Simulation summary

Compound	Method	Remark	Enthalpy of the singlet transition state relative to the separated reactants at 298 K [kJ mol⁻¹]
the gas-phase protolysis Ta((CH3)3CN)(N(CH3)2)3 + CH3OH → Ta((CH3)3CN)(N(CH3)2)2(CH3O) + HN(CH3)2	r2SCAN-D4//ωB97X-D3(BJ)	the same calculation in ωB97M-V missed its lab check on activation energies	-33.4